Calculated properties

Cu₂TiGe (P4/mmm), Si-on-Ge substitution, 25% Si
functional: MS1
density of states within about 0.4 eV of the Fermi level: 0.538 states/eV per atom